DFT results

compound & symmetry & method & volume by a learned potential, on a structure that it relaxed and DFT didn't [Å³ per atom] & formation energy by a learned potential, on a structure that it relaxed and DFT didn't [eV per atom] & energy above rivals by a learned potential, on a structure that it relaxed and DFT didn't [meV per atom] \\
\hline
Os4YCa & P6_3mc, hexagonal & a learned potential, on a structure that the potential relaxed and DFT didn't & 17.71 & -0.073 & 85 \\
K2SeS4 & P2_12_12_1, orthorhombic & a learned potential, on a structure that the potential relaxed and DFT didn't & 26.51 & -0.656 & 47 \\